Computed values

Crystal, Space group, System, Method, Remark, Result
Ir atom dissolved interstitially in amorphous LaAlO3, -, mean over cells' lowest sites, HSE06 on r²SCAN geometries, not checked against measurements; a learned potential made the glass, transition level above valence band (+3/+2) 1.89 eV; transition level above valence band (+2/+1) 2.42 eV; transition level above valence band (+1/-1) 3.25 eV
wurtzite AlN, P63mc, "Y on Al's site next to a vacancy of N, charge +2, spin 1/2, about Cs symmetry, nucleus: Al with 3 N at 1.82 to 1.85 Å, with the most spin, mean of 2 alike", HSE06 hybrid DFT, -, quadrupole coupling eQVzz/h of ²⁷Al 22.8 MHz; field-gradient asymmetry η 0.25; net spin on the atom (in its Voronoi cell) 0.231 electrons; net s spin on the atom (in its PAW sphere) 0.008 electrons; net p spin on the atom (in its PAW sphere) 0.032 electrons; net d spin on the atom (in its PAW sphere) 0.010 electrons
a-InZnO (In:Zn = 1:1), -, "O atom (bonded to 1 In and 3 Zn; 3.87 Å from the defect) at an O vacancy holding one H (charge -1; as H on metal; the missing O was bonded to 1 In and 3 Zn; nearest metals Zn at 2.2 Å, Zn at 2.2 Å, Zn at 2.2 Å, In at 2.3 Å and Zn at 2.7 Å)", HSE06 on r²SCAN geometries, "such values missed their lab check; a learned potential made the glass; it may ionize in a larger cell; metals trap two of the electrons, and in HSE06 such forms are almost never as stable as charge +1", quadrupole coupling C_Q of ¹⁷O 1.90 MHz
a-LaAlO3, -, "one Ne atom, at one cell's bottleneck, in a ring of 2 Al, 2 La and 4 O atoms, centred 1.82 Å from the nearest atom of the undisturbed glass, closest contact Ne to O 2.22 Å", r²SCAN on r²SCAN+rVV10 geometries, not checked against measurements; a learned potential made the glass, "barrier to permeation (highest point of the easiest path through the glass, relative to the free gas) 1.78 eV; barrier to diffusion (highest point of the easiest path through the glass, relative to the lowest site) 1.53 eV"
the aqueous cleavage of the Si-Si bond of Si(OH)3-SiH2SiH3 (a cluster model of silicon) by OH⁻, -, "3 further explicit waters, etchant at 1 mol/L, associative path", PBE0-D3(BJ)/SMD//B3LYP-D4, this method missed its lab check, "Gibbs energy barrier at 25 °C (largest rise from the reactants or any minimum reached first) 55.4 kJ/mol; log10 of the Eyring rate per bond in s⁻¹ (25 °C, 1 mol/L of etchant) 3.1"
Cu, Fm-3m, "cleavage through a sheet of interstitial F in the (100) plane, 3.92 F per nm² or 1 per 4 primitive cells of the plane, neutral cell, cut between atomic planes 1.79 Å apart", r²SCAN+rVV10 on r²SCAN geometries, not checked against measurements, "change in the rigid work of separation per F atom (from the pure crystal's) -2.51 eV; peak traction (in rigid separation, estimated at r2SCAN's peak opening) 15.9 GPa; relative change in the peak traction (from the pure crystal's, estimated at r2SCAN's peak opening) -37.0 %"
a-InGaO (In:Ga = 1:5), -, "O atom (bonded to 3 In and 1 Ga; 3.49 Å from the defect) at an O vacancy holding one H (charge -1; as H on metal; the missing O was bonded to 1 In and 2 Ga; nearest metals Ga at 1.7 Å, In at 1.9 Å, Ga at 2.1 Å, Ga at 3.1 Å and Ga at 3.6 Å)", r2SCAN meta-GGA, "such values missed their lab check; a learned potential made the glass; metals trap two of the electrons, and in HSE06 such forms are almost never as stable as charge +1", quadrupole coupling C_Q of ¹⁷O 2.40 MHz; field-gradient asymmetry η 0.86
polar o-phase (Pca21) ZrO2 (001) film with 6 layers of metal ions and vacuum on both sides, -, "polar axis c, 1×2 cell, with 2 × (OH⁻ added on the positive face and H⁺ added on the negative face), doped with 2 Y for Zr and 1 O vacancy per 53 Å² cell, dopants in the outermost cation layer at the polarization's negative face", r²SCAN+rVV10, this method missed its lab check; includes a lasting rearrangement of the host; the doped film is only metastable with the dopants in the middle; includes a rearrangement of a face with the dopants in the middle, segregation energy from the film's middle (negative if favorable) -0.264 eV per Y